Computed values

Q: What does DFT-PBE give for tetragonal ZrNb<sub>5</sub>CN<sub>5</sub> (P4mm)?
A: The density of states within about 0.4 eV of the Fermi level is 0.445 states/eV per atom.

Q: What does DFT (LDA) give for trigonal Ag<sub>2</sub>ZnIn<sub>2</sub>S<sub>5</sub> (P3m1) (biaxially strained by +4.5% in the (0001) plane)?
A: The density of states within about 0.4 eV of the Fermi level is 0.367 states/eV per atom.

Q: What does DFT-PBE give for orthorhombic MnFeNi<sub>2</sub>P<sub>2</sub> (Pmn2<sub>1</sub>) (+2% strain along [100], no Poisson relaxation)?
A: The density of states within about 0.4 eV of the Fermi level is 0.716 states/eV per atom, the spin polarisation near the Fermi level is -45.72 %, the largest spin moment on one atom is 2.191 μB, the energy relative to the unstrained cell is 3.722 meV/atom and the uniaxial stress, positive in tension is 5.352 GPa.

Task: estimate the DFT-r2SCAN result for Hf6ZrC4N3 (R3m).
Answer: density of states within about 0.4 eV of the Fermi level 0.191 states/eV per atom

Q: What does PW91 give for monoclinic ordered W<sub>0.75</sub>Mo<sub>0.25</sub>Si<sub>2</sub> (P2/m)?
A: The density of states within about 0.4 eV of the Fermi level is 0.125 states/eV per atom.

Q: What does PW91 give for IrPtCu9Al (Imm2)?
A: The density of states within about 0.4 eV of the Fermi level is 0.372 states/eV per atom.

Task: estimate the DFT-PBE result for orthorhombic Li<sub>2</sub>VSe<sub>2</sub> (Fmm2).
Answer: density of states within about 0.4 eV of the Fermi level 0.509 states/eV per atom, spin polarisation near the Fermi level 79.42 % and largest spin moment on one atom 2.415 μB

Task: estimate the WC result for MgTi11Si8 (P4/m) (+0.8% biaxial strain in the (001) plane).
Answer: density of states within about 0.4 eV of the Fermi level 0.748 states/eV per atom

Q: What does r2SCAN+rVV10 give for trigonal Y<sub>2</sub>Bi<sub>2</sub>PCl (P3m1)?
A: The density of states within about 0.4 eV of the Fermi level is 0.627 states/eV per atom.

Task: estimate the DFT-PBE result for orthorhombic silver metagermanate (Cmc2<sub>1</sub>) (constrained to the Na<sub>2</sub>GeO<sub>3</sub> lattice) (remark: doubtful).
Answer: density of states within about 0.4 eV of the Fermi level 0.071 states/eV per atom

Q: What does DFT-PBE give for orthorhombic VCo<sub>2</sub>NiSi<sub>2</sub> (Pmc2<sub>1</sub>) (+2.4% biaxial strain parallel to (001), zero out-of-plane strain)?
A: The density of states within about 0.4 eV of the Fermi level is 0.942 states/eV per atom, the spin polarisation near the Fermi level is 15.43 %, the largest spin moment on one atom is 1.020 μB and the mean in-plane stress, positive in tension is 9.656 GPa.

Q: What does DFT-r2SCAN give for monoclinic HfWO<sub>4</sub> (Pc) ([001], [010] shear strain component = +6.75%) (remark: doubtful: the average over energy may be far from the value at the Fermi level itself, and can even change the other way)?
A: The density of states within about 0.4 eV of the Fermi level is 0.318 states/eV per atom.